formula, space group, theory, result
CaIr4B4, P42/nmc, r2SCAN, interband ε_2 at 3 eV 16; interband ε_2 at 5 eV 7.5
Gd1 O13 Pb4 Sb3, "R3m, no. 160", HSE06, computed minimum direct band gap 2.95 eV; computed band gap with SOC 2.36 eV